Relaxed structures from a DFT study of the ligand transfer F* + CF3COOH → CF3COO* + HF, which hands CF3COO to a top Zn atom (originally bonded to 4 F and 1 O) on fluorinated wurtzite ZnO(10-10), with 11.9 F per nm²

They can include metastable forms and reference structures, such as a clean host or a free molecule. Learned potentials proposed many of the starting structures, and made any amorphous part.

A slab (C2F35HO50Zn64), relaxed in r2SCAN+rVV10 with the first 72 atoms held:
152
Lattice="12.232 0 0 -5.4269 10.9622 0 0 0 30" pbc="T T F"
F 7.604 2.604 6
F 3.189 5.344 6
F -1.225 8.085 6
F 6.592 10.825 6
F 5.708 0.108 6.566
F 1.293 2.848 6.566
F 9.11 5.589 6.566
F 4.696 8.329 6.566
Zn 0.763 1.065 7.164
Zn 8.58 3.806 7.164
Zn 4.166 6.546 7.164
Zn -0.249 9.287 7.164
Zn 6.806 1.475 7.353
Zn 2.391 4.216 7.353
Zn -2.023 6.957 7.353
Zn 5.794 9.697 7.353
O 2.419 0.333 7.753
O 10.237 3.073 7.753
O 5.822 5.814 7.753
O 1.407 8.554 7.753
F 8.484 0.379 7.923
F 4.069 3.119 7.923
F -0.345 5.86 7.923
F 7.472 8.6 7.923
O 11.643 0.29 8.563
Zn 10.093 1.431 8.645
O 7.228 3.031 8.563
Zn 5.678 4.171 8.645
O 2.813 5.771 8.563
Zn 1.264 6.912 8.645
O -1.601 8.512 8.563
Zn -3.151 9.652 8.645
Zn 3.641 1.34 8.679
Zn -0.774 4.081 8.679
Zn 7.043 6.822 8.679
Zn 2.629 9.562 8.679
F 5.519 0.695 8.988
F 1.105 3.436 8.988
F 8.922 6.176 8.988
F 4.507 8.917 8.988
Zn 12.2 0.006 10.413
Zn 7.785 2.747 10.413
Zn 3.371 5.487 10.413
Zn -1.044 8.228 10.413
O 9.46 1.704 10.505
O 5.045 4.444 10.505
O 0.63 7.185 10.505
O -3.784 9.925 10.505
O 3.331 1.725 10.573
O -1.083 4.466 10.573
O 6.734 7.206 10.573
O 2.319 9.947 10.573
Zn 6.114 0.017 10.766
Zn 1.699 2.757 10.766
Zn -2.716 5.498 10.766
Zn 5.102 8.238 10.766
Zn 9.171 0.023 11.44
Zn 10.832 2.724 11.447
Zn 4.756 2.763 11.44
Zn 0.342 5.504 11.44
Zn 6.417 5.465 11.447
Zn -4.073 8.244 11.44
Zn 2.002 8.205 11.447
Zn -2.412 10.946 11.447
O 0.27 1.677 11.48
O 6.446 1.766 11.519
O 8.087 4.417 11.48
O 2.031 4.507 11.519
O -2.384 7.247 11.519
O 3.673 7.158 11.48
O -0.742 9.898 11.48
O 5.433 9.988 11.519
O 8.659 0.391 13.307
Zn 0.798 1.303 13.337
O 10.297 3.031 13.34
O 4.255 3.129 13.323
Zn 8.609 4.06 13.347
O 5.889 5.77 13.349
O -0.148 5.875 13.303
Zn 4.214 6.814 13.342
O 1.467 8.52 13.343
O 7.648 8.611 13.31
O 2.493 0.292 13.351
Zn 6.974 1.407 13.38
Zn 2.577 4.154 13.376
Zn -1.829 6.885 13.364
Zn -0.214 9.56 13.35
Zn 5.972 9.633 13.379
Zn -0.477 4.107 14.01
Zn 7.328 6.854 14.045
Zn 3.902 1.392 14.094
Zn 2.897 9.603 14.056
O 5.539 0.345 14.228
O 1.145 3.055 14.176
O 8.963 5.821 14.186
O 4.538 8.567 14.218
O 7.251 3.076 14.333
O 2.87 5.822 14.325
O -1.576 8.556 14.316
O 11.683 0.328 14.352
Zn 10.002 1.362 14.416
Zn 5.577 4.111 14.448
Zn 1.186 6.843 14.425
Zn -3.25 9.589 14.424
F -1.053 4.818 15.768
F 6.721 7.493 15.841
F 2.309 10.275 15.838
F 3.303 2.075 15.89
Zn 1.401 2.696 16.084
Zn 9.314 5.429 16.07
Zn 4.835 8.179 16.106
Zn -0.929 8.262 16.147
Zn 0.419 10.942 16.131
Zn 0.088 0.062 16.214
Zn 7.885 2.774 16.185
Zn 3.458 5.535 16.2
O 9.437 1.636 16.262
O 5.034 4.416 16.321
O 0.627 7.153 16.27
O -3.796 9.868 16.281
F 1.72 4.563 16.605
F 6.254 1.764 16.86
F -2.543 7.21 16.863
F 5.283 9.945 16.893
O 8.098 4.441 17.013
O 0.21 1.723 17.083
O 3.646 7.179 17.085
O -0.739 9.873 17.068
Zn 9.031 0.08 17.467
Zn 6.451 5.208 17.539
Zn 0.17 5.576 17.455
Zn 8.019 8.295 17.46
Zn 10.766 2.443 17.643
Zn 4.559 2.88 17.554
Zn 1.969 7.911 17.637
Zn -2.397 10.573 17.676
F -1.055 4.274 18.176
F 3.72 1.296 18.314
F 6.924 6.939 18.275
F 2.513 9.677 18.265
F 9.83 1.214 18.819
O 3.054 3.841 18.752
F 5.845 3.827 18.847
F 1.097 6.606 18.807
F -3.387 9.38 18.833
C 3.129 4.001 19.964
F 0.769 3.962 20.072
H 4.999 4.031 20.051
O 4.202 4.111 20.673
C 1.855 4.058 20.832
F 1.808 5.193 21.525
F 1.866 3.031 21.69

A slab (C2F35HO50Zn64), relaxed in r2SCAN+rVV10 with the first 72 atoms held:
152
Lattice="12.232 0 0 -5.4269 10.9622 0 0 0 30" pbc="T T F"
F 7.604 2.604 6
F 3.189 5.344 6
F -1.225 8.085 6
F 6.592 10.825 6
F 5.708 0.108 6.566
F 1.293 2.848 6.566
F 9.11 5.589 6.566
F 4.696 8.329 6.566
Zn 0.763 1.065 7.164
Zn 8.58 3.806 7.164
Zn 4.166 6.546 7.164
Zn -0.249 9.287 7.164
Zn 6.806 1.475 7.353
Zn 2.391 4.216 7.353
Zn -2.023 6.957 7.353
Zn 5.794 9.697 7.353
O 2.419 0.333 7.753
O 10.237 3.073 7.753
O 5.822 5.814 7.753
O 1.407 8.554 7.753
F 8.484 0.379 7.923
F 4.069 3.119 7.923
F -0.345 5.86 7.923
F 7.472 8.6 7.923
O 11.643 0.29 8.563
Zn 10.093 1.431 8.645
O 7.228 3.031 8.563
Zn 5.678 4.171 8.645
O 2.813 5.771 8.563
Zn 1.264 6.912 8.645
O -1.601 8.512 8.563
Zn -3.151 9.652 8.645
Zn 3.641 1.34 8.679
Zn -0.774 4.081 8.679
Zn 7.043 6.822 8.679
Zn 2.629 9.562 8.679
F 5.519 0.695 8.988
F 1.105 3.436 8.988
F 8.922 6.176 8.988
F 4.507 8.917 8.988
Zn 12.2 0.006 10.413
Zn 7.785 2.747 10.413
Zn 3.371 5.487 10.413
Zn -1.044 8.228 10.413
O 9.46 1.704 10.505
O 5.045 4.444 10.505
O 0.63 7.185 10.505
O -3.784 9.925 10.505
O 3.331 1.725 10.573
O -1.083 4.466 10.573
O 6.734 7.206 10.573
O 2.319 9.947 10.573
Zn 6.114 0.017 10.766
Zn 1.699 2.757 10.766
Zn -2.716 5.498 10.766
Zn 5.102 8.238 10.766
Zn 9.171 0.023 11.44
Zn 10.832 2.724 11.447
Zn 4.756 2.763 11.44
Zn 0.342 5.504 11.44
Zn 6.417 5.465 11.447
Zn -4.073 8.244 11.44
Zn 2.002 8.205 11.447
Zn -2.412 10.946 11.447
O 0.27 1.677 11.48
O 6.446 1.766 11.519
O 8.087 4.417 11.48
O 2.031 4.507 11.519
O -2.384 7.247 11.519
O 3.673 7.158 11.48
O -0.742 9.898 11.48
O 5.433 9.988 11.519
O 8.664 0.402 13.309
O 4.24 3.1 13.321
O 10.304 3.051 13.341
Zn 8.621 4.09 13.349
O 5.871 5.751 13.313
O -0.164 5.866 13.312
Zn 4.215 6.811 13.348
O 1.47 8.53 13.342
O 7.605 8.554 13.286
Zn -0.21 9.567 13.342
O 2.483 0.279 13.361
Zn 0.798 1.325 13.352
Zn 6.993 1.432 13.372
Zn 2.588 4.16 13.374
Zn -1.842 6.889 13.369
Zn 5.98 9.647 13.386
Zn -0.471 4.101 14.047
Zn 2.929 9.599 14.029
Zn 3.882 1.381 14.123
Zn 7.269 6.847 14.105
O 5.549 0.36 14.211
O 1.172 3.073 14.227
O 8.95 5.848 14.221
O 4.555 8.559 14.219
O 11.677 0.35 14.338
O 7.265 3.094 14.335
O 2.857 5.821 14.34
O -1.571 8.571 14.323
Zn 10.009 1.376 14.424
Zn 5.572 4.114 14.41
Zn 1.186 6.851 14.398
Zn -3.288 9.549 14.384
F -1.087 4.756 15.83
F 2.372 10.233 15.831
F 6.418 7.007 15.891
F 3.373 2.003 15.975
Zn 5.933 0.009 16.064
Zn 1.493 2.688 16.122
Zn 9.28 5.48 16.101
Zn 4.816 8.208 16.129
Zn -0.954 8.306 16.147
O -4.124 9.541 16.093
Zn 0.118 0.025 16.221
Zn 7.931 2.862 16.182
O 5.013 4.417 16.247
Zn 3.484 5.585 16.215
O 0.602 7.134 16.243
O 9.451 1.69 16.269
F 6.365 1.752 16.898
F 1.869 4.487 16.905
F 5.219 9.973 16.903
O 0.232 1.703 17.026
F -2.414 7.182 16.979
O 8.065 4.503 17.067
O 3.523 7.259 17.06
O -0.486 9.839 17.118
Zn 0.196 5.59 17.395
Zn 9.036 0.141 17.483
Zn 4.761 2.931 17.514
Zn 6.426 5.361 17.541
Zn 1.871 8.08 17.55
Zn 10.828 2.458 17.629
Zn -4.052 8.385 17.56
F -0.825 4.229 18.273
F 7.096 7.058 18.344
F 2.46 9.786 18.296
F 4.017 1.492 18.55
Zn -1.477 10.544 18.558
F 9.875 1.262 18.825
F 5.483 4.2 18.797
F 0.864 6.849 18.838
F -3.053 9.467 18.833
O -0.486 9.527 20.004
H 0.077 7.227 20.076
C -0.962 8.673 20.743
O -0.587 7.444 20.812
F -3.13 8.188 21.57
F -2.494 10.262 21.579
C -2.094 9.004 21.743
F -1.636 8.859 22.991

A slab (C2F35HO50Zn64), relaxed in r2SCAN+rVV10 with the first 72 atoms held:
152
Lattice="12.232 0 0 -5.4269 10.9622 0 0 0 30" pbc="T T F"
F 7.604 2.604 6
F 3.189 5.344 6
F -1.225 8.085 6
F 6.592 10.825 6
F 5.708 0.108 6.566
F 1.293 2.848 6.566
F 9.11 5.589 6.566
F 4.696 8.329 6.566
Zn 0.763 1.065 7.164
Zn 8.58 3.806 7.164
Zn 4.166 6.546 7.164
Zn -0.249 9.287 7.164
Zn 6.806 1.475 7.353
Zn 2.391 4.216 7.353
Zn -2.023 6.957 7.353
Zn 5.794 9.697 7.353
O 2.419 0.333 7.753
O 10.237 3.073 7.753
O 5.822 5.814 7.753
O 1.407 8.554 7.753
F 8.484 0.379 7.923
F 4.069 3.119 7.923
F -0.345 5.86 7.923
F 7.472 8.6 7.923
O 11.643 0.29 8.563
Zn 10.093 1.431 8.645
O 7.228 3.031 8.563
Zn 5.678 4.171 8.645
O 2.813 5.771 8.563
Zn 1.264 6.912 8.645
O -1.601 8.512 8.563
Zn -3.151 9.652 8.645
Zn 3.641 1.34 8.679
Zn -0.774 4.081 8.679
Zn 7.043 6.822 8.679
Zn 2.629 9.562 8.679
F 5.519 0.695 8.988
F 1.105 3.436 8.988
F 8.922 6.176 8.988
F 4.507 8.917 8.988
Zn 12.2 0.006 10.413
Zn 7.785 2.747 10.413
Zn 3.371 5.487 10.413
Zn -1.044 8.228 10.413
O 9.46 1.704 10.505
O 5.045 4.444 10.505
O 0.63 7.185 10.505
O -3.784 9.925 10.505
O 3.331 1.725 10.573
O -1.083 4.466 10.573
O 6.734 7.206 10.573
O 2.319 9.947 10.573
Zn 6.114 0.017 10.766
Zn 1.699 2.757 10.766
Zn -2.716 5.498 10.766
Zn 5.102 8.238 10.766
Zn 9.171 0.023 11.44
Zn 10.832 2.724 11.447
Zn 4.756 2.763 11.44
Zn 0.342 5.504 11.44
Zn 6.417 5.465 11.447
Zn -4.073 8.244 11.44
Zn 2.002 8.205 11.447
Zn -2.412 10.946 11.447
O 0.27 1.677 11.48
O 6.446 1.766 11.519
O 8.087 4.417 11.48
O 2.031 4.507 11.519
O -2.384 7.247 11.519
O 3.673 7.158 11.48
O -0.742 9.898 11.48
O 5.433 9.988 11.519
O 2.476 0.302 13.341
O 8.676 0.387 13.319
O 4.252 3.124 13.308
Zn 8.617 4.051 13.346
O 5.894 5.758 13.337
O -0.171 5.861 13.314
Zn 4.21 6.782 13.327
O 1.465 8.53 13.328
O 7.652 8.619 13.307
Zn 0.786 1.336 13.352
Zn 6.999 1.41 13.38
O 10.301 3.021 13.362
Zn 2.569 4.136 13.374
Zn -1.832 6.905 13.369
Zn -0.216 9.564 13.351
Zn 5.975 9.647 13.38
Zn 7.33 6.855 14.015
Zn 2.918 9.589 14.039
Zn 3.916 1.374 14.056
Zn -0.524 4.126 14.09
O 5.56 0.347 14.222
O 1.122 3.093 14.214
O 8.969 5.819 14.181
O 4.546 8.535 14.172
O 11.671 0.346 14.345
O 2.841 5.815 14.311
O -1.572 8.567 14.334
O 7.29 3.059 14.365
Zn 5.61 4.086 14.412
Zn 1.177 6.861 14.382
Zn -3.254 9.601 14.427
Zn 9.984 1.368 14.482
F 3.292 2.035 15.83
F 6.752 7.461 15.814
F 2.304 10.191 15.834
F -1.114 4.789 15.907
Zn 4.86 8.096 16.046
Zn 1.412 2.706 16.106
Zn 9.22 5.485 16.078
Zn 0.452 10.937 16.119
Zn 0.065 0.067 16.214
O 5.012 4.385 16.235
Zn 3.48 5.534 16.154
O 0.637 7.171 16.228
Zn -0.931 8.296 16.186
O 9.397 1.604 16.345
Zn 7.909 2.815 16.26
O -3.81 9.884 16.277
F 5.29 9.872 16.73
F 6.264 1.755 16.899
F 1.9 4.47 16.863
F -2.543 7.231 16.89
O 7.968 4.532 17.019
O 0.182 1.739 17.053
O 3.644 7.168 17.062
O -0.777 9.944 17.058
Zn 4.579 2.841 17.449
Zn 0.281 5.622 17.392
Zn 8 8.331 17.475
Zn 3.646 10.935 17.455
Zn 6.306 5.234 17.63
Zn 1.995 7.931 17.637
Zn -2.436 10.653 17.659
Zn 10.777 2.292 17.828
F 3.498 1.475 18.263
F 6.866 7.001 18.263
F 2.448 9.693 18.285
F -0.582 4.22 18.377
F 10.32 0.604 18.762
F 5.312 4.029 18.788
F 1.005 6.744 18.805
F -3.375 9.423 18.825
O 9.246 2.964 19.026
H -1.387 4.588 19.581
C 9.189 3.794 19.923
O -2.149 4.67 20.24
F 7.274 5.018 20.48
F 7.14 2.85 20.618
C 7.93 3.894 20.807
F 8.266 3.961 22.094

A slab (C2F34O50Zn64), relaxed in r2SCAN+rVV10 with the first 72 atoms held:
150
Lattice="12.232 0 0 -5.4269 10.9622 0 0 0 30" pbc="T T F"
F 7.604 2.604 6
F 3.189 5.344 6
F -1.225 8.085 6
F 6.592 10.825 6
F 5.708 0.108 6.566
F 1.293 2.848 6.566
F 9.11 5.589 6.566
F 4.696 8.329 6.566
Zn 0.763 1.065 7.164
Zn 8.58 3.806 7.164
Zn 4.166 6.546 7.164
Zn -0.249 9.287 7.164
Zn 6.806 1.475 7.353
Zn 2.391 4.216 7.353
Zn -2.023 6.957 7.353
Zn 5.794 9.697 7.353
O 2.419 0.333 7.753
O 10.237 3.073 7.753
O 5.822 5.814 7.753
O 1.407 8.554 7.753
F 8.484 0.379 7.923
F 4.069 3.119 7.923
F -0.345 5.86 7.923
F 7.472 8.6 7.923
O 11.643 0.29 8.563
Zn 10.093 1.431 8.645
O 7.228 3.031 8.563
Zn 5.678 4.171 8.645
O 2.813 5.771 8.563
Zn 1.264 6.912 8.645
O -1.601 8.512 8.563
Zn -3.151 9.652 8.645
Zn 3.641 1.34 8.679
Zn -0.774 4.081 8.679
Zn 7.043 6.822 8.679
Zn 2.629 9.562 8.679
F 5.519 0.695 8.988
F 1.105 3.436 8.988
F 8.922 6.176 8.988
F 4.507 8.917 8.988
Zn 12.2 0.006 10.413
Zn 7.785 2.747 10.413
Zn 3.371 5.487 10.413
Zn -1.044 8.228 10.413
O 9.46 1.704 10.505
O 5.045 4.444 10.505
O 0.63 7.185 10.505
O -3.784 9.925 10.505
O 3.331 1.725 10.573
O -1.083 4.466 10.573
O 6.734 7.206 10.573
O 2.319 9.947 10.573
Zn 6.114 0.017 10.766
Zn 1.699 2.757 10.766
Zn -2.716 5.498 10.766
Zn 5.102 8.238 10.766
Zn 9.171 0.023 11.44
Zn 10.832 2.724 11.447
Zn 4.756 2.763 11.44
Zn 0.342 5.504 11.44
Zn 6.417 5.465 11.447
Zn -4.073 8.244 11.44
Zn 2.002 8.205 11.447
Zn -2.412 10.946 11.447
O 0.27 1.677 11.48
O 6.446 1.766 11.519
O 8.087 4.417 11.48
O 2.031 4.507 11.519
O -2.384 7.247 11.519
O 3.673 7.158 11.48
O -0.742 9.898 11.48
O 5.433 9.988 11.519
O 2.479 0.312 13.336
O 8.633 0.35 13.293
Zn 0.802 1.348 13.346
O 4.237 3.138 13.311
O -0.164 5.848 13.318
O 5.887 5.775 13.341
Zn 4.202 6.806 13.344
O 1.464 8.516 13.311
O 7.644 8.605 13.303
Zn -0.198 9.567 13.346
Zn 6.994 1.427 13.384
O 10.303 3.025 13.359
Zn 2.552 4.148 13.388
Zn 8.614 4.065 13.351
Zn -1.825 6.897 13.371
Zn 5.977 9.639 13.371
Zn 7.34 6.841 14.036
Zn 3.925 1.38 14.052
Zn -0.527 4.125 14.112
Zn 2.885 9.585 14.083
O 5.562 0.351 14.218
O 8.986 5.817 14.215
O 4.547 8.567 14.198
O 11.68 0.355 14.342
O 1.117 3.078 14.28
O 7.269 3.086 14.349
O 2.834 5.823 14.331
O -1.56 8.568 14.316
Zn 9.963 1.34 14.4
Zn 5.591 4.104 14.425
Zn 1.165 6.875 14.392
Zn -3.239 9.589 14.384
F 3.341 2.024 15.842
F 6.748 7.443 15.832
F -1.038 4.826 15.926
F 2.108 9.892 15.878
Zn 5.844 0.004 16.124
Zn 9.288 5.462 16.116
Zn 4.897 8.158 16.071
Zn 0.074 0.034 16.153
O 9.232 1.403 16.16
Zn 1.466 2.711 16.151
Zn 7.96 2.782 16.229
Zn 3.486 5.566 16.181
O 0.616 7.281 16.217
Zn -0.97 8.391 16.195
O -3.803 9.845 16.219
O 5.025 4.419 16.269
F 6.263 1.764 16.905
F 1.852 4.513 16.875
F -2.514 7.234 16.913
F 5.366 9.894 16.894
O 8.055 4.462 17.038
O 3.654 7.22 17.038
O -0.884 10.046 17.059
O 0.595 1.497 17.264
Zn 0.287 5.798 17.411
Zn 9.123 0.081 17.481
Zn 4.638 2.877 17.491
Zn 2.038 8.097 17.541
Zn 8.041 8.351 17.475
Zn 6.407 5.213 17.622
Zn -2.549 10.81 17.606
F 3.473 1.594 18.308
F 6.987 6.967 18.278
F 2.596 9.781 18.35
O -0.591 4.424 18.472
Zn -0.501 1.921 18.679
F 5.47 4.014 18.827
F 1.158 6.87 18.778
F -3.531 9.611 18.803
F 10.198 0.856 18.911
C -0.721 4.239 19.714
F -1.441 6.485 19.928
O -0.654 3.105 20.228
C -1.023 5.437 20.645
F 0.074 5.776 21.317
F -1.979 5.108 21.509

A slab (C2F35HO50Zn64), relaxed in r2SCAN+rVV10 with the first 72 atoms held:
152
Lattice="12.232 0 0 -5.4269 10.9622 0 0 0 30" pbc="T T F"
F 7.604 2.604 6
F 3.189 5.344 6
F -1.225 8.085 6
F 6.592 10.825 6
F 5.708 0.108 6.566
F 1.293 2.848 6.566
F 9.11 5.589 6.566
F 4.696 8.329 6.566
Zn 0.763 1.065 7.164
Zn 8.58 3.806 7.164
Zn 4.166 6.546 7.164
Zn -0.249 9.287 7.164
Zn 6.806 1.475 7.353
Zn 2.391 4.216 7.353
Zn -2.023 6.957 7.353
Zn 5.794 9.697 7.353
O 2.419 0.333 7.753
O 10.237 3.073 7.753
O 5.822 5.814 7.753
O 1.407 8.554 7.753
F 8.484 0.379 7.923
F 4.069 3.119 7.923
F -0.345 5.86 7.923
F 7.472 8.6 7.923
O 11.643 0.29 8.563
Zn 10.093 1.431 8.645
O 7.228 3.031 8.563
Zn 5.678 4.171 8.645
O 2.813 5.771 8.563
Zn 1.264 6.912 8.645
O -1.601 8.512 8.563
Zn -3.151 9.652 8.645
Zn 3.641 1.34 8.679
Zn -0.774 4.081 8.679
Zn 7.043 6.822 8.679
Zn 2.629 9.562 8.679
F 5.519 0.695 8.988
F 1.105 3.436 8.988
F 8.922 6.176 8.988
F 4.507 8.917 8.988
Zn 12.2 0.006 10.413
Zn 7.785 2.747 10.413
Zn 3.371 5.487 10.413
Zn -1.044 8.228 10.413
O 9.46 1.704 10.505
O 5.045 4.444 10.505
O 0.63 7.185 10.505
O -3.784 9.925 10.505
O 3.331 1.725 10.573
O -1.083 4.466 10.573
O 6.734 7.206 10.573
O 2.319 9.947 10.573
Zn 6.114 0.017 10.766
Zn 1.699 2.757 10.766
Zn -2.716 5.498 10.766
Zn 5.102 8.238 10.766
Zn 9.171 0.023 11.44
Zn 10.832 2.724 11.447
Zn 4.756 2.763 11.44
Zn 0.342 5.504 11.44
Zn 6.417 5.465 11.447
Zn -4.073 8.244 11.44
Zn 2.002 8.205 11.447
Zn -2.412 10.946 11.447
O 0.27 1.677 11.48
O 6.446 1.766 11.519
O 8.087 4.417 11.48
O 2.031 4.507 11.519
O -2.384 7.247 11.519
O 3.673 7.158 11.48
O -0.742 9.898 11.48
O 5.433 9.988 11.519
O 2.479 0.298 13.342
O 8.66 0.389 13.31
O 4.244 3.13 13.308
Zn 8.615 4.043 13.337
O 5.883 5.77 13.341
O -0.16 5.869 13.323
Zn 4.194 6.8 13.347
O 1.474 8.509 13.349
O 7.669 8.614 13.302
Zn -0.2 9.555 13.342
Zn 0.799 1.34 13.35
Zn 6.983 1.411 13.378
O 10.31 3.032 13.351
Zn 2.559 4.148 13.38
Zn -1.838 6.893 13.375
Zn 5.989 9.626 13.363
Zn 7.341 6.847 14.011
Zn 2.914 9.593 14.043
Zn 3.908 1.381 14.058
Zn -0.514 4.132 14.094
O 5.55 0.345 14.218
O 1.124 3.087 14.229
O 8.962 5.795 14.175
O 4.55 8.561 14.185
O 11.669 0.334 14.316
O 2.837 5.816 14.334
O -1.545 8.563 14.323
Zn 9.994 1.366 14.423
O 7.267 3.068 14.35
Zn 5.586 4.102 14.418
Zn 1.162 6.85 14.449
Zn -3.229 9.585 14.422
F 3.317 2.045 15.843
F 6.769 7.56 15.77
F 2.306 10.223 15.84
F -1.109 4.819 15.888
Zn 0.085 0.045 16.149
Zn 1.429 2.728 16.133
Zn 9.221 5.434 16.083
Zn 4.903 8.172 16.069
Zn 0.422 10.916 16.106
Zn 7.906 2.799 16.211
Zn 3.47 5.515 16.187
Zn -0.956 8.275 16.196
O 9.449 1.644 16.28
O 5.02 4.373 16.264
O 0.62 7.158 16.321
O -3.786 9.895 16.268
F -2.69 7.299 16.609
F 6.296 1.721 16.891
F 1.838 4.509 16.866
F 5.278 9.952 16.865
O 3.686 7.184 17.009
O 0.273 1.655 17.069
O 8.027 4.46 17.078
O -0.765 9.916 17.086
Zn 9.035 0.075 17.462
Zn 4.617 2.816 17.469
Zn 2.04 7.958 17.528
Zn 7.99 8.316 17.452
Zn 6.354 5.178 17.646
Zn 0.142 5.63 17.566
Zn -2.443 10.653 17.632
Zn 10.847 2.357 17.678
F 6.776 7.006 18.18
F 3.533 1.449 18.273
F -0.702 4.047 18.313
F 2.512 9.684 18.276
F 9.86 1.161 18.835
F 5.417 3.951 18.82
O -1.358 6.601 18.77
F 1.437 6.584 18.846
F -3.316 9.351 18.801
C -1.269 6.847 19.967
H 0.602 6.877 20.031
F 8.603 6.797 20.114
O -0.189 7.01 20.653
C -2.533 6.962 20.846
F -2.579 8.147 21.449
F -2.498 6.006 21.782

A slab (C2F35HO50Zn64), relaxed in r2SCAN+rVV10 with the first 72 atoms held:
152
Lattice="12.232 0 0 -5.4269 10.9622 0 0 0 30" pbc="T T F"
F 7.604 2.604 6
F 3.189 5.344 6
F -1.225 8.085 6
F 6.592 10.825 6
F 5.708 0.108 6.566
F 1.293 2.848 6.566
F 9.11 5.589 6.566
F 4.696 8.329 6.566
Zn 0.763 1.065 7.164
Zn 8.58 3.806 7.164
Zn 4.166 6.546 7.164
Zn -0.249 9.287 7.164
Zn 6.806 1.475 7.353
Zn 2.391 4.216 7.353
Zn -2.023 6.957 7.353
Zn 5.794 9.697 7.353
O 2.419 0.333 7.753
O 10.237 3.073 7.753
O 5.822 5.814 7.753
O 1.407 8.554 7.753
F 8.484 0.379 7.923
F 4.069 3.119 7.923
F -0.345 5.86 7.923
F 7.472 8.6 7.923
O 11.643 0.29 8.563
Zn 10.093 1.431 8.645
O 7.228 3.031 8.563
Zn 5.678 4.171 8.645
O 2.813 5.771 8.563
Zn 1.264 6.912 8.645
O -1.601 8.512 8.563
Zn -3.151 9.652 8.645
Zn 3.641 1.34 8.679
Zn -0.774 4.081 8.679
Zn 7.043 6.822 8.679
Zn 2.629 9.562 8.679
F 5.519 0.695 8.988
F 1.105 3.436 8.988
F 8.922 6.176 8.988
F 4.507 8.917 8.988
Zn 12.2 0.006 10.413
Zn 7.785 2.747 10.413
Zn 3.371 5.487 10.413
Zn -1.044 8.228 10.413
O 9.46 1.704 10.505
O 5.045 4.444 10.505
O 0.63 7.185 10.505
O -3.784 9.925 10.505
O 3.331 1.725 10.573
O -1.083 4.466 10.573
O 6.734 7.206 10.573
O 2.319 9.947 10.573
Zn 6.114 0.017 10.766
Zn 1.699 2.757 10.766
Zn -2.716 5.498 10.766
Zn 5.102 8.238 10.766
Zn 9.171 0.023 11.44
Zn 10.832 2.724 11.447
Zn 4.756 2.763 11.44
Zn 0.342 5.504 11.44
Zn 6.417 5.465 11.447
Zn -4.073 8.244 11.44
Zn 2.002 8.205 11.447
Zn -2.412 10.946 11.447
O 0.27 1.677 11.48
O 6.446 1.766 11.519
O 8.087 4.417 11.48
O 2.031 4.507 11.519
O -2.384 7.247 11.519
O 3.673 7.158 11.48
O -0.742 9.898 11.48
O 5.433 9.988 11.519
O 2.492 0.295 13.344
O 8.658 0.389 13.311
Zn 0.797 1.306 13.337
O 10.294 3.031 13.342
O 4.265 3.136 13.318
Zn 8.602 4.054 13.346
O -0.149 5.868 13.314
Zn 4.211 6.803 13.345
O 1.469 8.516 13.343
O 7.645 8.615 13.303
Zn -0.207 9.562 13.347
Zn 6.977 1.416 13.382
Zn 2.583 4.153 13.38
O 5.886 5.758 13.351
Zn -1.823 6.888 13.359
Zn 5.967 9.633 13.376
Zn -0.481 4.1 14.023
Zn 7.311 6.86 14.03
Zn 3.909 1.394 14.078
Zn 2.901 9.601 14.059
O 5.545 0.344 14.224
O 1.143 3.057 14.172
O 8.955 5.83 14.165
O 4.54 8.56 14.211
O 11.68 0.327 14.346
O 2.877 5.814 14.345
O -1.579 8.563 14.306
Zn 9.999 1.363 14.422
O 7.256 3.076 14.352
Zn 1.202 6.84 14.413
Zn -3.256 9.595 14.41
Zn 5.571 4.105 14.482
F 3.325 2.081 15.848
F -1.091 4.783 15.8
F 6.734 7.513 15.828
F 2.29 10.218 15.852
Zn 9.26 5.451 16.036
Zn 1.446 2.666 16.074
Zn 4.85 8.168 16.101
Zn -0.96 8.297 16.141
Zn 0.408 10.96 16.128
Zn 0.086 0.05 16.204
Zn 7.885 2.773 16.21
Zn 3.489 5.513 16.236
O 9.442 1.629 16.271
O 0.603 7.173 16.258
O -3.791 9.862 16.271
O 5.057 4.407 16.352
F 1.725 4.547 16.602
F 6.277 1.744 16.888
F -2.534 7.206 16.859
F 5.282 9.939 16.892
O 3.609 7.203 17.049
O 0.229 1.711 17.062
O 8.151 4.426 17.054
O -0.732 9.885 17.09
Zn 0.156 5.58 17.35
Zn 9.038 0.085 17.481
Zn 1.951 7.987 17.541
Zn 8.02 8.295 17.456
Zn 10.799 2.44 17.644
Zn 6.492 5.152 17.641
Zn 4.611 2.905 17.696
Zn -2.412 10.585 17.662
F 3.589 1.354 18.255
F -0.837 4.214 18.256
F 6.933 6.942 18.265
F 2.511 9.691 18.289
F 9.867 1.213 18.822
O 3.173 4.09 18.771
F 1.113 6.612 18.782
F -3.378 9.376 18.826
F 5.888 3.799 18.864
H 1.736 5.683 19.805
C 2.783 4.09 19.931
O 2.032 4.987 20.474
F 2.17 1.985 20.749
F 4.298 2.415 20.665
C 3.101 2.934 20.912
F 3.068 3.349 22.175
